Computed values

| crystal | space group | method | result | experiment |
|---|---|---|---|---|
| RbLi2AsS4 | I-42m | r2SCAN shifted to the HSE06 gap | static refractive index n(0) 2.05; clamped-ion dielectric permittivity ε(∞) 4.19; real part of the complex refractive index at 589 nm 2.12; birefringence in the long-wavelength limit 0.022; birefringence at 589 nm 0.026; Abbe coefficient 19 | - |
| Ag3SF | R3 | r2SCAN shifted to the HSE06 gap | static refractive index n(0) 2.43; clamped-ion dielectric permittivity ε(∞) 5.92; real part of the complex refractive index at 589 nm 2.67; birefringence in the long-wavelength limit 0.025; birefringence at 589 nm 0.128; direct optical absorption onset E_onset at 1 μm⁻¹ 1.68 eV | - |
| Cs2HgTe2 | I4/mmm | r2SCAN+rVV10 shifted to the HSE06 gap | static refractive index n(0) 2.01; clamped-ion dielectric permittivity ε(∞) 4.04; real part of the complex refractive index at 589 nm 2.15; birefringence in the long-wavelength limit 0.561; birefringence at 589 nm 0.745; direct optical absorption onset E_onset at 1 μm⁻¹ 2.96 eV | - |
| Rb5AuPoO2 | P4/mmm | r2SCAN+rVV10 shifted to the HSE06 gap | static refractive index n(0) 1.86; clamped-ion dielectric permittivity ε(∞) 3.48; real part of the complex refractive index at 589 nm 1.95; birefringence in the long-wavelength limit 0.115; birefringence at 589 nm 0.157; direct optical absorption onset E_onset at 1 μm⁻¹ 2.81 eV | - |
| C26H30N8NiS4 | P-1 | r2SCAN+rVV10 shifted to the HSE06 gap | static refractive index n(0) 1.89; clamped-ion dielectric permittivity ε(∞) 3.59; real part of the complex refractive index at 589 nm 2.02; birefringence in the long-wavelength limit 0.438; birefringence at 589 nm 0.532; direct optical absorption onset E_onset at 1 μm⁻¹ 2.56 eV | - |
| C8H15NO6 | P1 | r2SCAN+rVV10 shifted to the HSE06 gap | static refractive index n(0) 1.57; clamped-ion dielectric permittivity ε(∞) 2.46; real part of the complex refractive index at 589 nm 1.58; birefringence in the long-wavelength limit 0.094; birefringence at 589 nm 0.100; Abbe coefficient 62 | - |
| Rb2Co(SeO4)2·6H2O | P21/c | r2SCAN+U shifted to the HSE06 gap | static refractive index n(0) 1.56; clamped-ion dielectric permittivity ε(∞) 2.44; real part of the complex refractive index at 589 nm 1.58; birefringence in the long-wavelength limit 0.012; birefringence at 589 nm 0.013; Abbe coefficient 57 | size of the birefringence = 0.017 (monoclinic Tutton's salt, single crystal, at 589 nm) |
| C7H13EuN2O12 | P-1 | r2SCAN+rVV10 shifted to the HSE06 gap | static refractive index n(0) 1.66; clamped-ion dielectric permittivity ε(∞) 2.75; real part of the complex refractive index at 589 nm 1.69; birefringence in the long-wavelength limit 0.203; birefringence at 589 nm 0.225; Abbe coefficient 21 | - |
| CsNpTeSe | R3m | r2SCAN+rVV10 shifted to the HSE06 gap | static refractive index n(0) 2.44; clamped-ion dielectric permittivity ε(∞) 5.96; real part of the complex refractive index at 589 nm 2.83; birefringence in the long-wavelength limit 0.275; birefringence at 589 nm 0.714; direct optical absorption onset E_onset at 1 μm⁻¹ 1.91 eV | - |
| CeGdH2Cl4 | P-6m2 | r2SCAN+rVV10 shifted to the HSE06 gap | static refractive index n(0) 1.81; clamped-ion dielectric permittivity ε(∞) 3.28; real part of the complex refractive index at 589 nm 1.83; birefringence in the long-wavelength limit 0.108; birefringence at 589 nm 0.117; Abbe coefficient 51 | - |
| C24H12I4N2 | P-1 | r2SCAN+rVV10 shifted to the HSE06 gap | static refractive index n(0) 2.15; clamped-ion dielectric permittivity ε(∞) 4.63; real part of the complex refractive index at 589 nm 2.41; birefringence in the long-wavelength limit 0.810; birefringence at 589 nm 1.246; direct optical absorption onset E_onset at 1 μm⁻¹ 2.33 eV | - |
| K2SrHfTe4 | P2/m | r2SCAN+rVV10 shifted to the HSE06 gap | static refractive index n(0) 2.63; clamped-ion dielectric permittivity ε(∞) 6.92; real part of the complex refractive index at 589 nm 3.08; birefringence in the long-wavelength limit 0.331; birefringence at 589 nm 0.571; direct optical absorption onset E_onset at 1 μm⁻¹ 1.13 eV | - |
| CsAg2CuS2 | C2/m | r2SCAN+rVV10 shifted to the HSE06 gap | static refractive index n(0) 2.19; clamped-ion dielectric permittivity ε(∞) 4.82; real part of the complex refractive index at 589 nm 2.34; birefringence in the long-wavelength limit 0.165; birefringence at 589 nm 0.259; Abbe coefficient 9.5 | - |
| AcIBrF | R3m | r2SCAN+rVV10 shifted to the HSE06 gap | static refractive index n(0) 1.93; clamped-ion dielectric permittivity ε(∞) 3.72; real part of the complex refractive index at 589 nm 1.97; birefringence in the long-wavelength limit 0.025; birefringence at 589 nm 0.028; Abbe coefficient 29 | - |
| Ba2YCu2F11 | P32 | r2SCAN shifted to the HSE06 gap | static refractive index n(0) 1.51; clamped-ion dielectric permittivity ε(∞) 2.28; real part of the complex refractive index at 589 nm 1.52; birefringence in the long-wavelength limit 0.015; birefringence at 589 nm 0.015; Abbe coefficient 82 | - |
| C3H8S2 | P21/c | r2SCAN+rVV10 shifted to the HSE06 gap | static refractive index n(0) 1.74; clamped-ion dielectric permittivity ε(∞) 3.02; real part of the complex refractive index at 589 nm 1.76; birefringence in the long-wavelength limit 0.082; birefringence at 589 nm 0.091; Abbe coefficient 40 | - |
| Na2HoSbS4 | P2/m | r2SCAN shifted to the HSE06 gap | static refractive index n(0) 2.64; clamped-ion dielectric permittivity ε(∞) 6.98; real part of the complex refractive index at 589 nm 2.93; birefringence in the long-wavelength limit 0.264; birefringence at 589 nm 0.412; direct optical absorption onset E_onset at 1 μm⁻¹ 2.37 eV | - |
| C17H14NOP | P-1 | r2SCAN+rVV10 shifted to the HSE06 gap | static refractive index n(0) 1.84; clamped-ion dielectric permittivity ε(∞) 3.39; real part of the complex refractive index at 589 nm 1.91; birefringence in the long-wavelength limit 0.143; birefringence at 589 nm 0.171; Abbe coefficient 17 | - |
| BaAcPuO6 | P-31c | r2SCAN shifted to the HSE06 gap | static refractive index n(0) 2.06; clamped-ion dielectric permittivity ε(∞) 4.25; real part of the complex refractive index at 589 nm 2.15; birefringence in the long-wavelength limit 0.156; birefringence at 589 nm 0.176; Abbe coefficient 14 | - |
| CsRuInH6 | P312 | r2SCAN shifted to the HSE06 gap | static refractive index n(0) 2.05; clamped-ion dielectric permittivity ε(∞) 4.19; real part of the complex refractive index at 589 nm 2.13; birefringence in the long-wavelength limit 0.193; birefringence at 589 nm 0.242; Abbe coefficient 17 | - |
| C14H9BrN2 | P21 | r2SCAN+rVV10 shifted to the HSE06 gap | static refractive index n(0) 1.98; clamped-ion dielectric permittivity ε(∞) 3.91; real part of the complex refractive index at 589 nm 2.11; birefringence in the long-wavelength limit 0.086; birefringence at 589 nm 0.172; Abbe coefficient 8.2 | - |
| KFePt3O8 | Cm | r2SCAN shifted to the HSE06 gap | static refractive index n(0) 2.47; clamped-ion dielectric permittivity ε(∞) 6.10; real part of the complex refractive index at 589 nm 2.62; birefringence in the long-wavelength limit 0.206; birefringence at 589 nm 0.229; Abbe coefficient 11 | - |
| Tl2SmTbS4 | P2/m | r2SCAN+rVV10 shifted to the HSE06 gap | static refractive index n(0) 2.59; clamped-ion dielectric permittivity ε(∞) 6.68; real part of the complex refractive index at 589 nm 2.77; birefringence in the long-wavelength limit 0.059; birefringence at 589 nm 0.074; direct optical absorption onset E_onset at 1 μm⁻¹ 3.12 eV | - |
| TeS2 | Pbcn | r2SCAN+rVV10 shifted to the HSE06 gap | static refractive index n(0) 2.98; clamped-ion dielectric permittivity ε(∞) 8.87; real part of the complex refractive index at 589 nm 3.60; birefringence in the long-wavelength limit 0.932; birefringence at 589 nm 1.519; direct optical absorption onset E_onset at 1 μm⁻¹ 2.19 eV | - |
| Na4LiVCl8 | Cmmm | r2SCAN+U shifted to the HSE06 gap | static refractive index n(0) 1.63; clamped-ion dielectric permittivity ε(∞) 2.66; real part of the complex refractive index at 589 nm 1.66; birefringence in the long-wavelength limit 0.054; birefringence at 589 nm 0.067; Abbe coefficient 31 | - |
| TlMgUCl6 | P-31c | r2SCAN+U shifted to the HSE06 gap | static refractive index n(0) 1.77; clamped-ion dielectric permittivity ε(∞) 3.13; real part of the complex refractive index at 589 nm 1.82; birefringence in the long-wavelength limit 0.020; birefringence at 589 nm 0.024; Abbe coefficient 18 | - |
| Ca2NbWO6 | P21/c | r2SCAN+U shifted to the HSE06 gap | static refractive index n(0) 2.59; clamped-ion dielectric permittivity ε(∞) 6.69; real part of the complex refractive index at 589 nm 1.89; birefringence in the long-wavelength limit 0.052; birefringence at 589 nm 0.134; direct optical absorption onset E_onset at 1 μm⁻¹ 1.60 eV | - |
| Sr2ErGaS5 | Cmc21 | r2SCAN shifted to the HSE06 gap | static refractive index n(0) 2.26; clamped-ion dielectric permittivity ε(∞) 5.12; real part of the complex refractive index at 589 nm 2.36; birefringence in the long-wavelength limit 0.055; birefringence at 589 nm 0.069; Abbe coefficient 16 | - |
| CsMnTiS3 | P-1 | r2SCAN shifted to the HSE06 gap | static refractive index n(0) 2.47; clamped-ion dielectric permittivity ε(∞) 6.10; real part of the complex refractive index at 589 nm 2.77; birefringence in the long-wavelength limit 0.471; birefringence at 589 nm 1.036; direct optical absorption onset E_onset at 1 μm⁻¹ 1.92 eV | - |
| GdPoAt | Pmmn | r2SCAN+rVV10 shifted to the HSE06 gap | static refractive index n(0) 2.71; clamped-ion dielectric permittivity ε(∞) 7.34; real part of the complex refractive index at 589 nm 3.34; birefringence in the long-wavelength limit 0.263; birefringence at 589 nm 0.758; direct optical absorption onset E_onset at 1 μm⁻¹ 2.07 eV | - |
| CaMo(PO4)2 | C2/m | r2SCAN+U shifted to the HSE06 gap | static refractive index n(0) 1.84; clamped-ion dielectric permittivity ε(∞) 3.38; real part of the complex refractive index at 589 nm 1.90; birefringence in the long-wavelength limit 0.135; birefringence at 589 nm 0.190; direct optical absorption onset E_onset at 1 μm⁻¹ 3.06 eV | - |
| Ba3Ga3N5 | C2/c | r2SCAN shifted to the HSE06 gap | static refractive index n(0) 2.39; clamped-ion dielectric permittivity ε(∞) 5.70; real part of the complex refractive index at 589 nm 2.54; birefringence in the long-wavelength limit 0.041; birefringence at 589 nm 0.043; direct optical absorption onset E_onset at 1 μm⁻¹ 2.74 eV | - |